Q: What does r²SCAN+rVV10 give for wurtzite GaN with Gd on 16.7% of the cation sites ((0001) film at +3% biaxial strain, one quasi-random Ga40Gd8N48 cell, single domain)?
A: The clamped-ion piezoelectric constant e33 is -0.74 C/m², the internal-strain part of the piezoelectric constant e33 is 2.46 C/m² and the clamped-ion elastic constant C33 is 360 GPa.

Q: What does r²SCAN+rVV10 give for wurtzite AlN with Sr on 8.33% of the cation sites and Sn on 8.33% of the cation sites (stress-free, one quasi-random Al40Sr4Sn4N48 cell, single domain)?
A: The clamped-ion piezoelectric constant e33 is -0.45 C/m², the internal-strain part of the piezoelectric constant e33 is 1.77 C/m² and the clamped-ion elastic constant C33 is 420 GPa.

Q: What does r²SCAN+rVV10 give for AlN (wurtzite), Si content 6.25% of cation sites, compensating cation vacancies 2.08% of cation sites ((0001) film, equibiaxial strain -3%, one SQS realization (Al44Si3N48), single polarization domain)?
A: The clamped-ion piezoelectric constant e33 is -0.57 C/m², the internal-strain part of the piezoelectric constant e33 is 1.60 C/m² and the clamped-ion elastic constant C33 is 549 GPa.

Q: What does r²SCAN+rVV10 give for Hf0.5Zr0.5O2 (polar orthorhombic, No. 29) doped with Al and Ta on 6.25% and 6.25% of the cation sites respectively (film orientation (001), biaxial strain -2%, alloy model: one Hf14Zr14Al2Ta2O64 SQS, domain state: single, tensor axes: 1 = long axis, 3 = P direction from the fluorite reference)?
A: The clamped-ion piezoelectric constant e33 is 0.62 C/m², the internal-strain part of the piezoelectric constant e33 is -1.49 C/m² and the clamped-ion elastic constant C33 is 457 GPa.

Task: estimate the r²SCAN+rVV10 result for wurtzite GaN with Mg on 6.25% of the cation sites and Mo on 2.08% of the cation sites (stress-free, one quasi-random Ga44Mg3MoN48 cell, single domain).
Answer: clamped-ion piezoelectric constant e33 -0.83 C/m², internal-strain part of the piezoelectric constant e33 1.69 C/m² and clamped-ion elastic constant C33 447 GPa

Task: estimate the r²SCAN+rVV10 result for Al0.75Sc0.25N (wurtzite), Zr content 6.25% of cation sites, compensating cation vacancies 2.08% of cation sites ((0001) film, equibiaxial strain -3%, one SQS realization (Al32Sc12Zr3N48), single polarization domain).
Answer: clamped-ion piezoelectric constant e33 -0.62 C/m², internal-strain part of the piezoelectric constant e33 2.48 C/m² and clamped-ion elastic constant C33 420 GPa

Task: estimate the r²SCAN+rVV10 result for Sc-doped wurtzite GaN with Sc on 8.33% of cation sites ((0001) film, equibiaxial strain 0%, one SQS realization (Ga44Sc4N48), single polarization domain).
Answer: clamped-ion piezoelectric constant e33 -0.88 C/m², internal-strain part of the piezoelectric constant e33 1.87 C/m² and clamped-ion elastic constant C33 435 GPa

Q: What does r²SCAN+rVV10 give for Sc-doped wurtzite GaN with Sc on 16.7% of cation sites ((0001) film, equibiaxial strain -3%, one SQS realization (Ga40Sc8N48), single polarization domain)?
A: The clamped-ion piezoelectric constant e33 is -1.04 C/m², the internal-strain part of the piezoelectric constant e33 is 1.61 C/m² and the clamped-ion elastic constant C33 is 456 GPa.

Q: What does r²SCAN+rVV10 give for Y-doped wurtzite Al0.67Sc0.33N with Y on 8.33% of cation sites ((0001) film, equibiaxial strain -3%, one SQS realization (Al28Sc16Y4N48), single polarization domain)?
A: The clamped-ion piezoelectric constant e33 is -0.69 C/m², the internal-strain part of the piezoelectric constant e33 is 2.44 C/m² and the clamped-ion elastic constant C33 is 385 GPa.

Q: What does r²SCAN+rVV10 give for La-doped wurtzite Al0.75Sc0.25N with La on 16.7% of cation sites ((0001) film, equibiaxial strain 0%, one SQS realization (Al28Sc12La8N48), single polarization domain)?
A: The clamped-ion piezoelectric constant e33 is -0.65 C/m², the internal-strain part of the piezoelectric constant e33 is 2.64 C/m² and the clamped-ion elastic constant C33 is 332 GPa.

Q: What does r²SCAN+rVV10 give for vacancy-compensated Mg-doped Pca2₁ Hf0.5Zr0.5O2, Mg on 3.12% of cation sites and vacancies on 1.56% of O sites (film orientation (001), biaxial strain -3%, alloy model: one Zr16Hf15MgO63 SQS, domain state: single, tensor axes: 1 = long axis, 3 = P direction from the fluorite reference) (remark: functionals disagree widely)?
A: The clamped-ion piezoelectric constant e33 is 0.66 C/m² and the internal-strain part of the piezoelectric constant e33 is -0.89 C/m².

Task: estimate the r²SCAN+rVV10 result for vacancy-compensated Y-doped Pca2₁ HfO2, Y on 6.25% of cation sites and vacancies on 1.56% of O sites (film orientation (001), biaxial strain -2%, alloy model: one Hf30Y2O63 SQS, domain state: single, tensor axes: 1 = long axis, 3 = P direction from the fluorite reference).
Answer: clamped-ion piezoelectric constant e33 0.62 C/m², internal-strain part of the piezoelectric constant e33 -1.46 C/m² and clamped-ion elastic constant C33 464 GPa

Q: What does r²SCAN+rVV10 give for wurtzite AlN with Ca on 12.5% of the cation sites and Ge on 12.5% of the cation sites (stress-free, one quasi-random Al36Ca6Ge6N48 cell, single domain)?
A: The clamped-ion piezoelectric constant e33 is -0.46 C/m², the internal-strain part of the piezoelectric constant e33 is 1.80 C/m² and the clamped-ion elastic constant C33 is 427 GPa.

Task: estimate the r²SCAN+rVV10 result for zinc- and zirconium-codoped wurtzite AlN, with 8.33% and 8.33% of cation sites occupied, respectively ((0001) film, equibiaxial strain -2%, one SQS realization (Al40Zn4Zr4N48), single polarization domain).
Answer: clamped-ion piezoelectric constant e33 -0.64 C/m², internal-strain part of the piezoelectric constant e33 2.03 C/m² and clamped-ion elastic constant C33 476 GPa

Q: What does r²SCAN+rVV10 give for lithium- and hafnium-codoped wurtzite GaN, with 8.33% and 16.7% of cation sites occupied, respectively (zero stress, one Ga36Hf8Li4N48 special quasirandom structure (SQS), single-domain)?
A: The clamped-ion piezoelectric constant e33 is -0.83 C/m², the internal-strain part of the piezoelectric constant e33 is 2.43 C/m² and the clamped-ion elastic constant C33 is 405 GPa.

Q: What does r²SCAN+rVV10 give for calcium- and vanadium-codoped wurtzite AlN, with 16.7% and 8.33% of cation sites occupied, respectively (zero stress, one Al36Ca8V4N48 special quasirandom structure (SQS), single-domain)?
A: The clamped-ion piezoelectric constant e33 is -0.52 C/m², the internal-strain part of the piezoelectric constant e33 is 2.00 C/m² and the clamped-ion elastic constant C33 is 397 GPa.

Task: estimate the r²SCAN+rVV10 result for wurtzite AlN with Mg on 16.7% of the cation sites and Hf on 16.7% of the cation sites (stress-free, one quasi-random Al32Mg8Hf8N48 cell, single domain).
Answer: clamped-ion piezoelectric constant e33 -0.45 C/m², internal-strain part of the piezoelectric constant e33 2.81 C/m² and clamped-ion elastic constant C33 397 GPa

Q: What does r²SCAN+rVV10 give for wurtzite AlN with Ti on 4.17% of the cation sites and C on 4.17% of the anion sites (stress-free, one quasi-random Al46Ti2C2N46 cell, single domain)?
A: The clamped-ion piezoelectric constant e33 is -0.50 C/m², the internal-strain part of the piezoelectric constant e33 is 2.06 C/m² and the clamped-ion elastic constant C33 is 459 GPa.

Task: estimate the r²SCAN+rVV10 result for zinc- and silicon-codoped wurtzite GaN, with 16.7% and 16.7% of cation sites occupied, respectively ((0001) film, equibiaxial strain +2%, one SQS realization (Ga32Zn8Si8N48), single polarization domain).
Answer: clamped-ion piezoelectric constant e33 -0.76 C/m², internal-strain part of the piezoelectric constant e33 1.77 C/m² and clamped-ion elastic constant C33 450 GPa

Q: What does r²SCAN+rVV10 give for La-doped wurtzite Al0.67Sc0.33N with La on 8.33% of cation sites ((0001) film, equibiaxial strain -1%, one SQS realization (Al28Sc16La4N48), single polarization domain)?
A: The clamped-ion piezoelectric constant e33 is -0.62 C/m², the internal-strain part of the piezoelectric constant e33 is 2.79 C/m² and the clamped-ion elastic constant C33 is 358 GPa.

Task: estimate the r²SCAN+rVV10 result for zinc- and molybdenum-codoped wurtzite AlN, with 12.5% and 4.17% of cation sites occupied, respectively (zero stress, one Al40Zn6Mo2N48 special quasirandom structure (SQS), single-domain) (remark: the gap is narrow, which makes responses unsure).
Answer: clamped-ion piezoelectric constant e33 -0.53 C/m², internal-strain part of the piezoelectric constant e33 2.11 C/m² and clamped-ion elastic constant C33 449 GPa

Q: What does r²SCAN+rVV10 give for Sc-doped wurtzite GaN with Sc on 33.3% of cation sites ((0001) film, equibiaxial strain -1%, one SQS realization (Ga32Sc16N48), single polarization domain)?
A: The clamped-ion piezoelectric constant e33 is -0.94 C/m², the internal-strain part of the piezoelectric constant e33 is 2.35 C/m² and the clamped-ion elastic constant C33 is 371 GPa.

Q: What does r²SCAN+rVV10 give for polar orthorhombic (Pca21) Hf0.5Zr0.5O2 with N on 9.38% of the anion sites and compensating vacancies on 4.69% of the O sites (stress-free, one quasi-random Hf16Zr16O55N6 cell, single domain, axis 1 the long one and 3 along the polarization as counted from fluorite) (remark: a more distorted form of the stress-free polar phase is lower)?
A: The clamped-ion piezoelectric constant e33 is 0.49 C/m², the internal-strain part of the piezoelectric constant e33 is -1.29 C/m² and the clamped-ion elastic constant C33 is 441 GPa.

Task: estimate the r²SCAN+rVV10 result for Y-doped wurtzite Al0.83Sc0.17N with Y on 2.08% of cation sites (zero stress, one Al39Sc8YN48 special quasirandom structure (SQS), single-domain).
Answer: clamped-ion piezoelectric constant e33 -0.50 C/m², internal-strain part of the piezoelectric constant e33 2.45 C/m² and clamped-ion elastic constant C33 406 GPa